{"formula": "GaFeMnV", "sg": "No. 216", "case": "(110) surface, 4.0 Å slab", "xc": "PBEsol", "remark": "doubtful", "surface energy σ [J/m^2]": 2.37}
{"formula": "Cs2AgRhF6", "sg": "Fm-3m", "case": "(110) surface, 6.2 Å film", "xc": "SevenNet-l3i5 (machine-learned potential)", "surface energy σ [J/m^2]": 0.25}
{"formula": "Cu5Ta", "sg": "No. 123", "case": "(110) surface, 7.7 Å slab", "xc": "LDA", "remark": "doubtful: it includes the strain energy of another functional's geometry", "surface energy σ [J/m^2]": 2.48}
{"formula": "MnP-type vanadium monosulfide", "case": "(110) surface, 5.5 Å slab", "xc": "r²SCAN", "remark": "doubtful", "surface energy σ [J/m^2]": 0.72}
{"formula": "Hf6CuAs2", "sg": "P-62m", "case": "(10-10) surface, 19.0 Å film", "xc": "PBEsol", "surface energy σ [J/m^2]": 1.92}
{"formula": "Sn2InAg", "sg": "No. 123", "case": "(110) surface, 9.3 Å slab", "xc": "MS-B86bl", "remark": "doubtful: it includes the strain energy of another functional's geometry", "surface energy σ [J/m^2]": 0.38}
{"formula": "IrRu2Hf3", "sg": "No. 123", "case": "(110) surface, 9.2 Å slab", "xc": "HSE06", "remark": "doubtful: it includes the strain energy of another functional's geometry", "surface energy σ [J/m^2]": 2.07}
{"formula": "Mo2WSi6", "sg": "No. 69", "case": "(001) surface, 6.8 Å slab", "xc": "HSE06", "remark": "doubtful: it includes the strain energy of another functional's geometry", "surface energy σ [J/m^2]": 2.49}